Q: What does r2SCAN+rVV10//rev-vdW-DF2 give for the reaction N(CH3)3* → CH3N(CH2)CH3* + H* on Ru(0001) (remark: not checked against measurements)?
A: The reaction energy E_rxn, non-interacting separate adsorbates is -0.47 eV.

Q: What does r2SCAN ΔSCF give for carbon on a lattice site (CGe) in diamond-cubic germanium (at the measured lattice, charge 0, atom: Ge with 1 C at 2.10 Å and 3 Ge at 2.50 Å, 2.1 Å from the defect) (remark: such values missed their lab check; one k-point can split like atoms by about 0.3 eV)?
A: The Ge 2p core-electron binding energy shift (ΔCEBE) relative to the pristine lattice is 0.34 eV, the Ge 2p initial-state CLS vs. defect-free bulk is 0.28 eV and the final-state contribution to the Ge 2p core-level shift relative to the perfect crystal is 0.06 eV.

Q: What does r2SCAN+rVV10 give for a Y atom (bonded to 15 C) of gaseous tris(cyclopentadienyl)yttrium (YCp3) (isolated molecule)?
A: The shortest Y-C bond distance is 2.66 Å and the max. Y-C bond distance is 2.72 Å.

Task: estimate the transition-state theory on PBEsol with r2SCAN+rVV10's prefactor result for a single Mo adatom at a close-packed step of W(110) (remark: the same calculation in r2SCAN+rVV10 missed its lab check on barriers; the prefactor is assumed, and may be tenfold off).
Answer: exchange rate per path for step descent at 25 °C 1.2e-09 s⁻¹, exchange rate per path for step descent at 100 °C 2.2e-05 s⁻¹, exchange rate per path for step descent at 250 °C 1.6 s⁻¹ and exchange rate per path for step descent at 400 °C 780 s⁻¹

Q: What does ωB97M-V//r2SCAN+rVV10 give for the reaction O-Sn(NMe2)3* + OH → O-Sn(NMe2)2(OH)* + NMe2 (ligand's substitution by a radical; following O-H* + Sn(NMe2)4 → O-Sn(NMe2)3* + HNMe2; the grafted Sn is bonded to one O of the surface) on α-cristobalite SiO2(101) surface with a single-silanol density of 4.9 nm⁻² (1.63 nm² cell) (remark: not checked against measurements; the saddle may be that of another motion)?
A: The apparent barrier referenced to separated reactants is -1.70 eV and the Ea,rev (from adsorbed products) is 0.13 eV.

Task: estimate the ωB97M-V/SMD//B3LYP-D4 result for In–P bond cleavage in InCl2(H2O)-PH2 (a cluster model of InP) by HF in aqueous solution (3 further explicit waters, etchant at 1 mol/L, a path on which the metal first binds the new group) (remark: this method missed its lab check; the metal has fewer neighbors than in many solids, so may react far more easily than its film; the metal may hold too few waters; ωB97M-V's barriers on metals are below measured ones).
Answer: ΔG‡ at 25 °C (maximum rise in G from the reactants or any prior minimum) 66.2 kJ mol⁻¹ and log10 of the Eyring rate constant per bond (s⁻¹) at 25 °C and 1 M etchant 1.2

Task: estimate the optB88-vdW//rev-vdW-DF2 result for CHNH* dissociation to CH* and NH* on the silicon-terminated hexagonal MoSi2(10-11) surface (remark: the same calculation in rev-vdW-DF2 missed its lab check; the barrier may be too low, as DFT didn't follow the whole path).
Answer: forward activation barrier from the adsorbed reactant 1.08 eV

Task: estimate the RPBE ΔSCF on r2SCAN+rVV10 geometries result for a Ge atom (in GeH; bonded to H, and to 3 Ir of the surface) of reacted GeH4 (split into GeH (on Ir) and 3 × H (on Ir)) on clean Ir(111) (coverage 0.98 per nm²) (remark: its lab check passed, but had no case like this; a 3p hole stands in for the 3d one; other products may be lower).
Answer: Ge 3d5/2 binding energy (referenced to the Fermi level, calibrated to one measured line) 29.43 eV